Sc2Si2N4Se (#14); r2SCAN+rVV10; net moment 0.0 μB per atom
GaFe3O6 (#8); r2SCAN+U; net moment 0.5 μB per atom
W4Na2O13 (#12); DFT (r2SCAN); net moment 0.0 μB per atom
MgMn3O4 (P-43m); r2SCAN+U; net moment 0.0 μB per atom
NaMgScTe3 (R3m); DFT (r2SCAN); net moment 0.0 μB per atom
Zr2SiO6 (#2); DFT (r2SCAN); net moment 0.0 μB per atom
InPbTeI (#25); r2SCAN+rVV10; net moment 0.0 μB per atom
ZrGdO4 (#2); DFT (r2SCAN) (remark: the magnetic order is undecided); net moment 0.6 μB per atom
AlCa3As3 (#62); DFT (r2SCAN); net moment 0.0 μB per atom
Rh2FeHf (#225); DFT (r2SCAN) (remark: the magnetic order is undecided); net moment 1.0 μB per atom
Au2CrV4Nb (#115); DFT (r2SCAN) (remark: the magnetic order is undecided); net moment 0.3 μB per atom
Ag2RbF4 (#70); DFT (r2SCAN) (remark: the magnetic order is undecided); net moment 0.0 μB per atom
BeTi4N2 (#63); DFT (r2SCAN); net moment 0.0 μB per atom
Mn2GeSe5 (#2); HSE06+D3 (remark: the magnetic order is undecided); net moment 0.0 μB per atom
AuCu5Li6As2OCl2 (#123); DFT (r2SCAN); net moment 0.0 μB per atom
LiLuN4O12 (#82); hybrid DFT (HSE06); net moment 0.0 μB per atom